InGaZnO4 quenched into the amorphous state at 270 K ps⁻¹, 12 O atoms (those within 4 Å of the defect) at an O vacancy (charge 0; the missing O was bonded to 1 In, 2 Ga and 1 Zn; nearest metals In at 1.2 Å, Ga at 1.7 Å, Ga at 2.3 Å, Zn at 2.6 Å and In at 3.6 Å)
functional: r²SCAN
remark: not checked against measurements; a learned potential made the glass
average O 1s XPS binding-energy shift (initial-state approximation, referenced to the same atoms without the defect): 0.19 eV

alpha-Al2O3 (space group No. 167), Rh on the Al site, most stable geometry for each charge state
functional: HSE
remark: not checked against measurements
(+1/0) defect level above the top of the valence band: 1.60 eV
pressure coefficient of ε(+1/0) − E_V: 1 meV/GPa
d[E_C − ε(+1/0)]/dP: 50 meV/GPa

TiP (space group No. 194)
functional: rev-vdW-DF2
V/N: 15 Å3/atom

BaSi (space group No. 63), crystal structure from r2SCAN, cell edges c, a, b in order of increasing length
functional: r²SCAN
ballistic-limit conductance per cross-sectional area, current crossing the (001) plane: 0.146 ×10¹⁵ S/m²
ballistic-limit conductance per cross-sectional area, current crossing the (100) plane: 0.0777 ×10¹⁵ S/m²
ballistic-limit conductance per cross-sectional area, current crossing the (010) plane: 0.0566 ×10¹⁵ S/m²
ballistic-limit conductance per cross-sectional area, current crossing the (110) plane: 0.0799 ×10¹⁵ S/m²
ballistic-limit conductance per cross-sectional area, current crossing the (101) plane: 0.126 ×10¹⁵ S/m²
ballistic-limit conductance per cross-sectional area, current crossing the (011) plane: 0.141 ×10¹⁵ S/m²